elpasolite Na<sub>2</sub>LiAlH<sub>6</sub>, -2% strain applied along the [110] axis by DFT (r2SCAN) (remark: doubtful) -> CBM effective mass 0.54 m0
Rb2PtCl4 (P4/mmm) by revPBE -> CBM effective mass 1.26 m0
Mg<sub>2</sub>CdZnSe<sub>4</sub> (Cm, #8) by r2SCAN+D4 -> CBM effective mass 0.17 m0
InAlSb<sub>2</sub> (R3m, #160), +0.75% equibiaxial strain in (0001) by SCAN -> CBM effective mass 0.04 m0
In<sub>3</sub>GaSe<sub>3</sub>S, two-dimensional crystal, in-plane ε<sub>xx</sub> = ε<sub>yy</sub> = +0.75% by MS2 -> CBM effective mass 0.22 m0
Ba<sub>2</sub>ZrTiO<sub>6</sub> (Fm-3m, #225), +1.5% (001) biaxial strain, out-of-plane dimension fixed by DFT (LDA) -> CBM effective mass 0.57 m0
Cs3RbLi2In2Br12 (R3m) by DFT-PBEsol -> CBM effective mass 0.49 m0
Ba<sub>2</sub>TiSnO<sub>6</sub> (Amm2, #38) by DFT-PBE -> CBM effective mass 0.43 m0
BaSrSnTiO<sub>6</sub> (Pmm2, #25) by DFT-PBE -> CBM effective mass 0.56 m0
LiOH (P4/nmm), +2% biaxial strain in the (001) plane, other dimensions held by DFT (r2SCAN) -> CBM effective mass 0.65 m0
Ta3NbN4 (C2), +2.25% shear strain between [010] and [100] by DFT (r2SCAN) (remark: doubtful) -> CBM effective mass 0.54 m0
cotunnite-type plumbous fluoride, +3.6% equibiaxial strain in (001) by DFT-PBEsol -> CBM effective mass 0.81 m0
In<sub>2</sub>Ga<sub>3</sub>Al<sub>3</sub>N<sub>8</sub> (Pm, #6), +1% (100) biaxial strain, out-of-plane dimension fixed by DFT (LDA) -> CBM effective mass 0.18 m0
Al8Se7S (Cm), on the lattice of Ga8Se7S by PBE+D3(BJ) (remark: doubtful) -> CBM effective mass 0.60 m0
CdSnSTe (R3m, #160) by DFT-PBEsol -> CBM effective mass 0.16 m0
SnGeS<sub>3</sub>Se (P1, #1), +3% equibiaxial strain in (001) by DFT (r2SCAN) -> CBM effective mass 0.41 m0
Al<sub>2</sub>InGaO<sub>6</sub> (R3, #146) by SCAN -> CBM effective mass 0.31 m0
GeSb<sub>2</sub>Se<sub>2</sub>Te<sub>2</sub>, two-dimensional crystal by DFT-PBE -> CBM effective mass 0.13 m0
Hf2SrBaO6 (R3m), lattice fixed to that of BaSrTi2O6 by rSCAN -> CBM effective mass 0.44 m0
Sn<sub>3</sub>HfZr<sub>2</sub>O<sub>9</sub> (Cmmm, #65) by DFT-PBE -> CBM effective mass 0.35 m0
MgZn<sub>4</sub>O<sub>5</sub> (Cm, #8), -3.6% equibiaxial strain in (100) by DFT (LDA) (remark: doubtful: the differences between the cells may be largely numerical noise or rounding) -> CBM effective mass 0.19 m0
Na<sub>4</sub>SrSe<sub>2</sub>F<sub>2</sub> (P4/mmm, #123) by PBE+D4 -> CBM effective mass 0.42 m0
MgHgZn<sub>2</sub>Te<sub>4</sub> (P-4m2, #115), -1.5% strain applied along the [100] axis by DFT-PBE -> CBM effective mass 0.07 m0
Ga3AlAs4 (P3m1) by DFT-PBE -> CBM effective mass 0.03 m0